First-principles data

Crystal; Symmetry; Method; Lattice parameter a [angstrom]; Cell parameter along the b axis [angstrom]; c-axis lattice parameter [angstrom]; ρ_calc [g/cm3]; Average nearest-neighbor distance [angstrom]
BaSrZr₂O₆; Amm2; GGA-PBEsol; 8.302; 5.873; 5.894; 5.817; 2.200